| Formula | Symmetry | System | Theory | Remark | Isotropic ²⁹Si hyperfine coupling a [MHz] | Axial ²⁹Si hyperfine coupling b (A∥ = a + 2b) [MHz] |
|---|---|---|---|---|---|---|
| Si | - | N–C complex (N_Si–C_Si), charge 0, spin 1/2, about C3v symmetry, nucleus: Si with 4 Si at 2.35 to 2.38 Å, 3.38 Å from the atom with the most spin, mean of 3 alike | DD-PBE0 on HSE06 geometries | sensitive to the k-mesh; rough, as it's sensitive to the k-mesh; the isotropic part lacks core polarization | -26.3 | -6.58 |
| beta-Si3N4 | P63/m | Si on N's site next to interstitial O, charge 0, spin 1/2, on the N site with 3 Si at a mean 1.74 Å, about C1 symmetry, nucleus: Si with 4 N at 1.71 to 1.74 Å, 3.44 Å from the atom with the most spin | r²SCAN on HSE06 geometries | this charge is never the stable one; the isotropic part lacks core polarization | -5.66 | -0.40 |
| α-quartz SiO2 | - | Ag in an interstitial position (Ag_i), charge +2, spin 1/2, about C2 symmetry, nucleus: Si with 4 O at 1.57 to 1.69 Å, 2.88 Å from the atom with the most spin, mean of 2 alike | HSE06 | the isotropic part lacks core polarization | 6.79 | 0.35 |
| 4H-SiC | - | W on the Si site (W_Si), 4H polytype, charge 0, spin 1, on the quasi-cubic site of Si, about C3v symmetry, nucleus: Si with 4 C at 1.87 to 1.89 Å, 3.13 Å from the atom with the most spin, mean of 6 alike | PBEsol on HSE06 geometries | the isotropic part lacks core polarization | -31.9 | -1.63 |